{"formula": "non-crystalline Ta₂O₅–TiO₂–Nb₂O₅–SiO₂ (39 mol% Ta₂O₅, 41.2 mol% TiO₂, 8.1 mol% Nb₂O₅, 11.8 mol% SiO₂)", "xc": "r2SCAN+rVV10", "remark": "a learned potential made the glass", "clamped-ion relative permittivity": 4.51, "relative permittivity εr (static)": 21.4}
{"formula": "amorphous Al50Nb35Ti15 oxide", "xc": "r2SCAN+rVV10", "remark": "a learned potential made the glass; this method failed its lab check; its conductivities tend to be low", "thermal conductivity (Allen-Feldman, 100 K) [W/(m K)]": 0.466, "thermal conductivity (Allen-Feldman, 150 K) [W/(m K)]": 0.685, "thermal conductivity (Allen-Feldman, 200 K) [W/(m K)]": 0.847, "thermal conductivity (Allen-Feldman, 250 K) [W/(m K)]": 0.965, "thermal conductivity (Allen-Feldman, 400 K) [W/(m K)]": 1.16, "thermal conductivity (Allen-Feldman, 500 K) [W/(m K)]": 1.23}